First-principles data

[diffusion Monte Carlo on cohesion (with LDA's fixed nodes, against r²SCAN)] AlCNSi in Pmn2₁: ΔE_coh (DMC − DFT) = 0.04 eV/atom
[diffusion Monte Carlo on cohesion (with LDA's fixed nodes, against r²SCAN)] Ba₃F₂O₅Y₂ in I4/mmm: ΔE_coh (DMC − DFT) = -0.07 eV/atom
[diffusion Monte Carlo on cohesion (with LDA's fixed nodes, against r²SCAN+rVV10)] BaIBr in Pnma: ΔE_coh (DMC − DFT) = -0.02 eV/atom
[diffusion Monte Carlo on cohesion (with LDA's fixed nodes, against r²SCAN)] LiBeN in P21/c: ΔE_coh (DMC − DFT) = -0.11 eV/atom
[diffusion Monte Carlo on cohesion (with LDA's fixed nodes, against r²SCAN)] BRbSe₃ in P2₁/c: ΔE_coh (DMC − DFT) = 0.04 eV/atom
[diffusion Monte Carlo on cohesion (with LDA's fixed nodes, against r²SCAN)] K₂P₂S₆ in Immm: ΔE_coh (DMC − DFT) = -0.03 eV/atom
[diffusion Monte Carlo on cohesion (with LDA's fixed nodes, against r²SCAN+rVV10)] Ba₂H₆Mg in P-3m1: ΔE_coh (DMC − DFT) = -0.11 eV/atom
[diffusion Monte Carlo on cohesion (with LDA's fixed nodes, against r²SCAN)] ClCsO₄ in Pnma: ΔE_coh (DMC − DFT) = -0.18 eV/atom
[diffusion Monte Carlo on cohesion (with LDA's fixed nodes, against r²SCAN)] B₂Ba₃O₆ in R-3c: ΔE_coh (DMC − DFT) = -0.11 eV/atom
[diffusion Monte Carlo on cohesion (with LDA's fixed nodes, against r²SCAN+rVV10)] BaCaMgP2 in Cmc21: ΔE_coh (DMC − DFT) = -0.35 eV/atom
[diffusion Monte Carlo on cohesion (with LDA's fixed nodes, against r²SCAN+rVV10)] Li2B2S5 in Cmcm: ΔE_coh (DMC − DFT) = -0.09 eV/atom
[diffusion Monte Carlo on cohesion (with LDA's fixed nodes, against r²SCAN)] AsO₅P in P2₁2₁2₁: ΔE_coh (DMC − DFT) = 0.04 eV/atom
[diffusion Monte Carlo on cohesion (with LDA's fixed nodes, against r²SCAN)] I₈Rb₂Sr₃ in C2/m: ΔE_coh (DMC − DFT) = 0.05 eV/atom
[diffusion Monte Carlo on cohesion (with LDA's fixed nodes, against r²SCAN)] ordered Ba₀.₅Sr₀.₅F₂ in I4₁/amd: ΔE_coh (DMC − DFT) = -0.14 eV/atom
[diffusion Monte Carlo on cohesion (with LDA's fixed nodes, against r²SCAN)] okayamalite (B₂Ca₂O₇Si): ΔE_coh (DMC − DFT) = -0.04 eV/atom
[diffusion Monte Carlo on cohesion (with LDA's fixed nodes, against r²SCAN)] Ca₁₀O₂₄P₆Se in P-3: ΔE_coh (DMC − DFT) = -0.06 eV/atom